Calculations on Ag3Zn2 (Immm) with r2SCAN yield a Bader volume averaged over Ag sites of 17.6 Å^3 and a Bader volume averaged over Zn sites of 13.3 Å^3.
With r2SCAN+rVV10, we obtain for Ca2YHfBi4 (P2/m) an imaginary dielectric function ε_2 (interband only) at 0.5 eV of 9.4, an imaginary dielectric function ε_2 (interband only) at 0.75 eV of 15, an imaginary dielectric function ε_2 (interband only) at 1 eV of 19, an imaginary dielectric function ε_2 (interband only) at 1.25 eV of 19, an imaginary dielectric function ε_2 (interband only) at 1.5 eV of 15 and an imaginary dielectric function ε_2 (interband only) at 2 eV of 9.6.
With r2SCAN+rVV10, we obtain for CsYP2Se5S2 (C2) an electron band mass of 0.47 mₑ.
Calculations on Ti2MnIr (P4/mmm) with r2SCAN yield a shear modulus μ of 119 GPa, a tensile modulus of 304 GPa, a Poisson coefficient of 0.27, a ρ of 10.2 g cm⁻³, a bulk modulus (K) of 225 GPa and a universal anisotropy index (5G_V/G_R + K_V/K_R − 6) of 0.12.
With r2SCAN, we obtain for Sr2PtCuIn4 (Amm2) an incompressibility of 52 GPa.
With r2SCAN, we obtain for ZrW4Mo5 (P4/mmm) an imaginary dielectric function ε_2 (interband only) at 3 eV of 23 and an imaginary dielectric function ε_2 (interband only) at 5 eV of 21.
Calculations on C10H14N2O2S (P-1) with r2SCAN+rVV10 yield a mean atoms-in-molecules (AIM) charge on C of 0.03 e, a mean atoms-in-molecules (AIM) charge on H of 0.09 e, a mean atoms-in-molecules (AIM) charge on O of -1.39 e, a mean atoms-in-molecules (AIM) charge on N of -0.91 e and a mean atoms-in-molecules (AIM) charge on S of 3.12 e.
Calculations on TiTaGe2As2 (P4mm) with r2SCAN yield an interband ε_2 averaged over 800–2500 nm of 18.
Calculations on ordered Cs2KSb0.5As0.5 (P-6m2) with r2SCAN+rVV10 yield a bulk modulus divided by modulus of rigidity of 1.91, a longitudinal sound velocity v_L of 2.43 km s⁻¹, a shear wave velocity of 1.35 km s⁻¹, a mean sound velocity v_m of 1.50 km s⁻¹, a θ_Debye of 125 K and a minimal lattice thermal conductivity (k_min) of 0.22 W/mK.
Calculations on SmMn6Sn6 (P6/mmm) with r2SCAN yield an incompressibility of 62 GPa.
Calculations on Sr2Fe2P2N (C2/m) with r2SCAN yield a second-order elastic constant C44 of 40.2 GPa, a second-order elastic constant C55 of 48.7 GPa, a second-order elastic constant C66 of 47.4 GPa, a second-order elastic constant C15 of -3.6 GPa, a second-order elastic constant C25 of 15.1 GPa and a second-order elastic constant C35 of -9.5 GPa.
With r2SCAN+rVV10, we obtain for BaSrAg2Sb2 (P-3m1) an in-plane electron effective mass m*_ab of 0.23 mₑ and an electron mass parallel to the c-axis of 1.7 mₑ.
Calculations on CsRb2HfBr8 (P2/m) with r2SCAN+rVV10 yield an absolute value of eQV_zz/h at the rubidium nucleus of 8.70 MHz, a highest Rb NQR frequency of 4.38 MHz, a Hf-site V_zz of 3.85 ×10²¹ V/m², an asymmetry parameter of the electric field gradient at Hf of 1, an absolute value of eQV_zz/h at the hafnium nucleus of 313 MHz and a highest Hf NQR frequency of 59.9 MHz.
Calculations on LiZn4As3 (R-3m) with r2SCAN yield an E_form of -0.34 eV atom⁻¹.
With r2SCAN+rVV10, we obtain for AuSe4S2Cl2 (P-1) a mean atoms-in-molecules (AIM) charge on Au of 0.45 e, a mean atoms-in-molecules (AIM) charge on Se of 0.24 e, a mean atoms-in-molecules (AIM) charge on S of -0.20 e and a mean atoms-in-molecules (AIM) charge on Cl of -0.50 e.
Calculations on K2EuBe2F8 (R-3m) with r2SCAN yield an E_form of -3.56 eV atom⁻¹.